Computed values

formula, space group, method, result, measured
Th2Tc3Fe, C2/m, r2SCAN, density 11.85 g/cm3; energy relative to competing phases 38 meV/atom; cohesive energy of the solid 5.97 eV/atom; DOS at the Fermi level 0.75 per eV per atom, -
CrFe2P3, P21/c, r2SCAN, density 5.93 g/cm3; energy relative to competing phases 51 meV/atom; cohesive energy of the solid 4.27 eV/atom; DOS at the Fermi level 0.33 per eV per atom, -
AuInMgS2, "P21/m, #11", r²SCAN+rVV10, density 6.40 g/cm3; energy relative to competing phases 56 meV/atom; cohesive energy of the solid 3.81 eV/atom; DOS at the Fermi level 0.08 per eV per atom, -
MnO5ScTi, "P212121, #19", r²SCAN+U, density 4.34 g/cm3; energy relative to competing phases 10 meV/atom, -
LaAlSiS5, P21/c, r²SCAN+rVV10, density 3.42 g/cm3; energy relative to competing phases 23 meV/atom; cohesive energy of the solid 5.01 eV/atom, -
LiO2Ti, "C2/m, #12", PBEsol, density 4.16 g/cm3; energy relative to competing phases 18 meV/atom; DOS at the Fermi level 0.32 per eV per atom, "LiO2Ti (Fm-3m): density 3.8 g/cm³ (powder, cubic, disordered Li and Ti)"
NbPt3, "Pm-3m, #221", r2SCAN, density 17.93 g/cm3; energy relative to competing phases 162 meV/atom; cohesive energy of the solid 6.43 eV/atom; DOS at the Fermi level 0.84 per eV per atom, -
Cu2O5Zr, "P-1, #2", r2SCAN, density 5.83 g/cm3; energy relative to competing phases 158 meV/atom; cohesive energy of the solid 5.10 eV/atom, -
SrHo2O4, Pnma, r²SCAN+rVV10, density 8.05 g/cm3; energy relative to competing phases -24 meV/atom, -
Li22Cu4O13, C2/m, r2SCAN, density 3.00 g/cm3; energy relative to competing phases 26 meV/atom; cohesive energy of the solid 3.98 eV/atom, -
ordered RhCd0.5Zn0.5, "Fm-3m, #225", r2SCAN, density 10.72 g/cm3; energy relative to competing phases 79 meV/atom; cohesive energy of the solid 3.57 eV/atom; DOS at the Fermi level 0.54 per eV per atom, -
GeMnO4Pb, "Pnma, #62", r²SCAN+U+rVV10, density 6.43 g/cm3; energy relative to competing phases 33 meV/atom, -
Cu5FO4, "P21/m, #11", r2SCAN, density 5.38 g/cm3; energy relative to competing phases 36 meV/atom; cohesive energy of the solid 4.03 eV/atom; DOS at the Fermi level 0.08 per eV per atom, -
I5VY, "P2/c, #13", r²SCAN+U+rVV10, density 4.85 g/cm3, -
CMn4MoOsZn2, "Pmmm, #47", r2SCAN, density 9.15 g/cm3; cohesive energy of the solid 4.14 eV/atom; DOS at the Fermi level 0.377 per eV per atom, -
tin sesquiselenide (Sn2Se3), "R-3m, #166", r²SCAN+rVV10, density 6.04 g/cm3; energy relative to competing phases 27 meV/atom; cohesive energy of the solid 3.41 eV/atom; DOS at the Fermi level 0.30 per eV per atom, -
B3Be21Fe4, "R-3m, #166", r2SCAN, density 3.38 g/cm3; energy relative to competing phases 76 meV/atom; cohesive energy of the solid 4.22 eV/atom; DOS at the Fermi level 0.17 per eV per atom, -
La2O4Si, "P21/c, #14", r2SCAN, density 5.14 g/cm3; energy relative to competing phases 260 meV/atom; cohesive energy of the solid 6.55 eV/atom; DOS at the Fermi level 0.23 per eV per atom, -
Au2O5PtZr, "Pnma, #62", r²SCAN+rVV10, density 10.69 g/cm3; energy relative to competing phases 76 meV/atom; cohesive energy of the solid 5.22 eV/atom, -
RbSn2P2, R-3m, rev-vdW-DF2, density 4.65 g/cm3; energy relative to competing phases 2 meV/atom; DOS at the Fermi level 0.33 per eV per atom, -
Ru3Ge, P21, r2SCAN, density 11.22 g/cm3; energy relative to competing phases 54 meV/atom; cohesive energy of the solid 5.77 eV/atom; DOS at the Fermi level 0.67 per eV per atom, -
Cu2NiIn, Fm-3m, r2SCAN, density 9.34 g/cm3; energy relative to competing phases 142 meV/atom; cohesive energy of the solid 3.68 eV/atom; DOS at the Fermi level 0.42 per eV per atom, -
BiSe6Si2, "P63/mcm, #193", r²SCAN+rVV10, density 5.16 g/cm3; energy relative to competing phases 191 meV/atom; cohesive energy of the solid 3.42 eV/atom; DOS at the Fermi level 0.19 per eV per atom, -
F7FeZr, "C2/m, #12", r²SCAN+U+rVV10, density 4.13 g/cm3; energy relative to competing phases 24 meV/atom, -